Calculated properties

- ordered Hf₀.₂₅Zr₀.₇₅Sb₀.₅P₀.₅ [P3m1, trigonal], under biaxial strain of -1.5% in the (101̄0) plane: HSE06 density of states within about 0.2 eV of the Fermi energy 0.187 states/eV per atom, E_strain 6.492 meV/atom, half-trace of the in-plane stress tensor (compression negative) -3.435 GPa
- Cd3HgS4 [R3m]: PBEsol+D3(BJ) calculated E_gap 0.57 eV
- Ge₂SiN₄ [Fd3̄m, cubic], under biaxial strain of -1.5% in the (001) plane: LDA E_strain 6.729 meV/atom, half-trace of the in-plane stress tensor (compression negative) -8.072 GPa
- ordered In₀.₇₅Al₀.₂₅P₀.₅Sb₀.₅ [P3m1, trigonal]: LAK volume per atom 30.2 A^3/atom
- Cu₂Ni₂TeO₆ [C2/m, monoclinic]: PBEsol density of states within about 0.4 eV of the Fermi energy 0.279 states/eV per atom, degree of spin polarisation around E_F 21.82 %, highest spin magnetic moment among all atomic sites 1.461 μ_B
- Pd-Ni compound Pd₅Ni₄ [Immm, orthorhombic], magnetic ordering: ferromagnetic: PBEsol formation energy per atom 0.04 eV per atom
- ordered Hf₀.₅Ti₀.₅Rh₃In₂ [Amm2, orthorhombic], +2% (001) biaxial strain, out-of-plane dimension fixed: PBEsol density of states within about 0.4 eV of the Fermi energy 0.480 states/eV per atom, E_strain 14.19 meV/atom, half-trace of the in-plane stress tensor (compression negative) 7.014 GPa
- VBr3 [C2/m], spins alternating (100) planes: r2SCAN+D3(BJ) volume per atom 27.6 A^3/atom
- C₃₈H₄₀Cl₆N₆O₂S₂ [P1̄, triclinic]: DD-r2SCANH calculated E_gap 1.27 eV
- MgAl₂Se₂S₂ [P4̄, tetragonal]: r2SCAN formation energy per atom -1.29 eV per atom
- cesium sodium manganese hydride (CsNaMnH₆) [F4̄3m, cubic]: rSCAN magnetic moment 0.33 Bohr magnetons per atom
- L10 FePt [P4/mmm], at 4 GPa: HSE06 calculated E_gap 0.00 eV
- Sc4RhNi2Zn [R-3m]: SevenNet-0 (machine-learned potential) (remark: without LO-TO splitting) highest-frequency Γ mode without LO–TO splitting 194 1/cm
- cadmium nickel oxide (CdNi₃O₄) [Pm3̄n, cubic]: PBEsol formation energy per atom -0.90 eV per atom
- lutetium gallium aluminum phosphide (LuGa₂Al₄P₇) [Imm2, orthorhombic]: LAK calculated E_gap 1.55 eV
- Hf5IrGa2 [I4/mmm]: optB88-vdW (remark: doubtful: it includes the strain energy of another functional's geometry) formation energy per atom -0.38 eV per atom